SrMg2Sb2 (0001)/BaSnO3 (100) stack, fit 2 / r²SCAN+rVV10 with HSE06 band edges / valence offset (film less substrate) 2.86 eV / conduction offset (film less substrate) 1.57 eV